Simulation summary

crystal  space group  case  theory  result
Ag7Cu2  C2/m, monoclinic  -  DFT (LDA)  density of states within about 0.4 eV of the Fermi energy 0.283 states/eV per atom
Pt5Pd2Zn  I4/mmm, tetragonal  Ir-for-Pt substitution (Ir_{Pt}) (next to 8 Pt and 4 Zn), 1 in every 25 substituted  DFT (PBEsol)  density of states within about 0.4 eV of the Fermi energy 0.945 states/eV per atom
NaSe  P63/mmc, hexagonal  (11-20) slab, film 9.3 angstroms in thickness  DFT (PBEsol)  calculated lowest direct bandgap 0.786 eV
SnSi7C8  Fmm2  P substituting for C (site 2 of 4), 12.5% P  DFT (r2SCAN)  cell length a 6.431 Å; b-axis lattice constant 12.87 Å; c 9.069 Å; average distance from the dopant site to its 4 nearest neighbors 2.212 Å; ΔV/V (per-atom volumes) 7.237 %